DFT results

At the optB88-vdW//rev-vdW-DF2 level, the reaction Ru(EtCp)* → Ru* + (EtCp)* on Ru(0001) (remark: the same calculation in rev-vdW-DF2 missed its lab check; DFT didn't follow the whole path) shows a transition-state energy relative to the adsorbed reactant of 1.08 eV. At the rev-vdW-DF2 level, the reaction Al(N(CH3)2)* → Al* + N(CH3)2* on Mo(321) (remark: this method missed its lab check) shows a transition-state energy relative to the adsorbed reactant of 0.50 eV.